Simulation summary

compound	symmetry	case	theory	theoretical E<sub>g</sub>^dir [eV]
Cd2BeSeTe2	P3m1	-	revPBE+D3(BJ)	0.765
Na2InScF6	Fm-3m, no. 225	-	PBEsol	2.433
CdB2ZrO6	R-3	+2% biaxial strain in the (0001) plane	PBEsol	4.255
ZrSi2O6	C222	+1.2% biaxial strain in the (001) plane	PBE	5.254